At the r²SCAN level, tetragonal CuSmSb2 [P4/nmm] shows a shear modulus of 32 GPa and a Young's modulus of 84 GPa.
At the r²SCAN level, hexagonal tungsten carbide [P-6m2] shows a shear modulus of 296 GPa and a Young's modulus of 715 GPa. Experimentally, it has a shear modulus of 274 GPa (δ-WC, hexagonal) and a Young's modulus of 710 GPa.
At the r²SCAN level, LaGaSe2 [Pm] shows a shear modulus of 38 GPa and a Young's modulus of 95 GPa.
At the r2SCAN+D4 level, B16Se15S [Cm] shows a shear modulus of 39 GPa and a Young's modulus of 92 GPa.
According to r²SCAN, tetragonal Sr2BaSiO5 [I4/mcm] has a shear modulus of 57 GPa and a Young's modulus of 143 GPa.
At the r²SCAN level, rhombohedral NiGeF6 [R-3] shows a shear modulus of 41 GPa and a Young's modulus of 93 GPa.
At the r²SCAN level, tetragonal CoFe3 [P4/mmm] shows a shear modulus of 101 GPa and a Young's modulus of 258 GPa.
According to r²SCAN, trigonal Fe8MnTa3 [P3m1] has a shear modulus of 105 GPa and a Young's modulus of 264 GPa.
At the r2SCAN+rVV10 level, trigonal KCs2Sb2Br9 [P-3m1] shows a shear modulus of 8 GPa and a Young's modulus of 20 GPa.
According to r²SCAN, orthorhombic Al4Np [Imma] has a shear modulus of 58 GPa and a Young's modulus of 140 GPa.
At the r²SCAN level, tetragonal Co4FeMn3 [P4/mmm] shows a shear modulus of 117 GPa and a Young's modulus of 295 GPa.
According to r²SCAN, monoclinic TaTiCaNaO6 [Pc] has a shear modulus of 95 GPa and a Young's modulus of 237 GPa.
According to r2SCAN+rVV10, CsAuTe [Pmma] has a shear modulus of 7 GPa and a Young's modulus of 19 GPa.
At the r²SCAN level, Ni3InN [Pm-3m] shows a shear modulus of 72 GPa and a Young's modulus of 194 GPa.
According to r²SCAN, tetragonal Bi2SmO4Br [P4/mmm] has a shear modulus of 39 GPa and a Young's modulus of 100 GPa.
At the r²SCAN level, rhombohedral CaTiS3O12 [R3c] shows a shear modulus of 25 GPa and a Young's modulus of 66 GPa.